Computed values

compound  space group  system  theory  remark  E$_{form}$ [eV]
δ-molybdenum mononitride  P6$_3$mc, no. 186  neutral interstitial B atom (B$_\text{i}$), 32-site supercell, μ_Mo at the Mo-rich limit  LDA  doubtful: it includes the strain energy of another functional's geometry  3.20
Ga5AlP3Sb3  P3m1  neutral P interstitial, 36-atom cell, from the pure elements  PBE  doubtful  1.65
rhombohedral ordered Al$_{0.75}$In$_{0.25}$  R-3m, no. 166  neutral interstitial H atom (H$_\text{i}$), (111) biaxial strain ε = -1.5%, 36-atom cell, In-rich limit  MACE-MPA-0 (machine-learned potential)  -  0.39
monoclinic GST  Cm, no. 8  neutral Te-site vacancy (V$_\text{Te}$) (site 4 of 5), 36-atom supercell, referenced to the pure elements  PET-OMat-S (machine-learned potential)  -  1.27
monoclinic manganese zinc sulfide MnZnS$_2$  Cm, no. 8  neutral Zn-site vacancy (V$_\text{Zn}$), 32-atom supercell, referenced to the pure elements  AM05  doubtful: it includes the strain energy of another functional's geometry  2.76
tetragonal manganese sulfide  I-4m2, no. 119  neutral S-site vacancy (V$_\text{S}$), (001) biaxial strain ε = +2%, 32-atom cell, Mn-rich limit  MACE-MPA-0 (machine-learned potential)  doubtful: it relaxed to a cell whose proportions differ from the given one's by over 8%  2.80
orthorhombic GeMoSi$_7$W$_3$  Pmm2, no. 25  neutral Si-site vacancy (V$_\text{Si}$) (site 4 of 5), 24-atom supercell, referenced to the pure elements  LAK  doubtful: it includes the strain energy of another functional's geometry  2.69
TiNbRu2  Fm-3m  neutral Nb vacancy, 32-atom cell, from the pure elements  PET-OMAD-S (machine-learned potential)  -  1.09
rhombohedral ordered Ge$_{2.5}$Si$_{0.5}$N$_4$  R-3m, no. 166  neutral N-site vacancy (V$_\text{N}$) (next to 4 Ge), 28-atom supercell, referenced to the pure elements  PET-OMAD-S (machine-learned potential)  -  2.27
monoclinic ordered MgS$_{0.5}$Se$_{0.5}$  Cm, no. 8  neutral Se-site vacancy (V$_\text{Se}$) (site 2 of 3), 36-atom supercell, referenced to the pure elements  PBEsol  -  3.76
monoclinic ordered Si$_{0.5}$Ge$_{0.5}$  Cm, no. 8  neutral Ge-site vacancy (V$_\text{Ge}$) (site 5 of 6), 36-site supercell, μ_Ge at the Ge-rich limit  PBEsol  doubtful: it includes the strain energy of another functional's geometry  3.59
hexagonal C$_2$SiTa$_4$Zn  P-6m2, no. 187  neutral interstitial N atom (N$_\text{i}$), 32-atom supercell, referenced to the pure elements  PET-OMat-S (machine-learned potential)  -  -0.41
monoclinic Se$_2$SnTe$_2$Ti  Pm, no. 6  neutral antisite Sn on the Ti sublattice (Sn$_\text{Ti}$), 24-atom supercell, referenced to the pure elements  r2SCAN+D3(BJ)  -  2.34
rock-salt LaSb  Fm-3m  neutral La vacancy, 32-atom cell, La-rich  r2SCAN+rVV10  doubtful: it includes the strain energy of another functional's geometry  6.35
D022 NbPd3  I4/mmm  neutral Nb-on-Pd antisite (site 2 of 2), 36-atom cell, Nb-rich  r2SCAN  doubtful: it includes the strain energy of another functional's geometry  1.20
CuPt-ordered InP$_{0.5}$As$_{0.5}$  R3m, no. 160  neutral antisite As on the P sublattice (As$_\text{P}$), 28-atom supercell, referenced to the pure elements  r2SCAN  -  -0.06
monoclinic ordered Ga$_{0.6}$Al$_{0.4}$Sb  Cm, no. 8  neutral Sb-site vacancy (V$_\text{Sb}$) (site 3 of 5), 30-atom supercell, referenced to the pure elements  PBE  -  2.73
Ta2O5  Pbam  neutral O vacancy (site 3 of 3), 28-atom cell, O-rich  PBE  -  6.11
Ni2P  P-62m  neutral P-on-Ni antisite (11-fold site), 27-atom cell, Ni-rich  SevenNet-l3i5 (machine-learned potential)  -  3.58
zinc-blende ZrC  F-43m  neutral Zr vacancy, 32-atom cell, C-rich  PBEsol  doubtful: it includes the strain energy of another functional's geometry  7.63
cubic intermetallic CaScPt$_4$  F-43m, no. 216  neutral antisite Pt on the Sc sublattice (Pt$_\text{Sc}$), 24-atom supercell, referenced to the pure elements  MACE-MPA-0 (machine-learned potential)  -  2.30
rhombohedral carbon  R-3m, no. 166  neutral interstitial Li atom (Li$_\text{i}$), 36-atom supercell, referenced to the pure elements  optB86b-vdW  doubtful: it includes the strain energy of another functional's geometry  -0.64
Pd2Si  P31m  neutral Si vacancy (site 2 of 2), 27-atom cell, Si-rich  PBE  doubtful: it includes the strain energy of another functional's geometry  2.12
monoclinic hafnium oxide  P2$_1$/c, no. 14  neutral O-site vacancy (V$_\text{O}$) (4-fold site), 24-site supercell, μ_Hf at the Hf-rich limit  PBE  -  0.99
trigonal ordered Hf$_{0.75}$Zr$_{0.25}$Se$_2$  P-3m1, no. 164  neutral Hf-site vacancy (V$_\text{Hf}$) (site 1 of 2), 36-atom supercell, referenced to the pure elements  PBE+D3(BJ)  -  7.27
monoclinic beryllium zinc oxide Be$_5$ZnO$_6$  Cm, no. 8  neutral O-site vacancy (V$_\text{O}$) (site 1 of 6), 36-atom supercell, referenced to the pure elements  r2SCAN  -  8.04
CuPt-ordered Ga2PAs  R3m  neutral P vacancy, 28-atom cell, from the pure elements  rSCAN  doubtful: it includes the strain energy of another functional's geometry  4.02
Zr2AlC MAX phase  P63/mmc  neutral Zr vacancy, 32-atom cell, from the pure elements  PBEsol  -  5.94
Si4Ge3C  P-43m  neutral Ge vacancy, 32-atom cell, from the pure elements  RPBE  doubtful: it includes the strain energy of another functional's geometry  1.45
trigonal Ga$_3$InS$_2$Se$_2$  P3m1, no. 156  neutral antisite S on the In sublattice (S$_\text{In}$), 32-atom supercell, referenced to the pure elements  PBE+D3(BJ)  -  2.27
trigonal Pb$_3$SeTe$_2$  P-3m1, no. 164  neutral Pb-site vacancy (V$_\text{Pb}$) (next to 3 Se and 3 Te), 24-atom supercell, referenced to the pure elements  SevenNet-l3i5 (machine-learned potential)  -  1.36
WVS4  P-6m2  neutral W vacancy, 24-atom cell, from the pure elements  PBE+D3(BJ)  -  6.44